Calculated properties

| Crystal | Space group | Theory | Remark | E_form [eV/atom] |
|---|---|---|---|---|
| hexagonal Nb5TiN6 | P-6m2 | vdW-DF2 | - | -1.34 |
| orthorhombic Pb2SbTaO6 | Pmm2 | PBE | doubtful: it includes the strain energy of another functional's geometry | -1.66 |
| orthorhombic Al9MoTaTi | Fmm2 | PET-OMat-S (machine-learned potential) | - | -0.35 |
| monoclinic Al5Ga3N8 | Cm | PBEsol | - | -1.18 |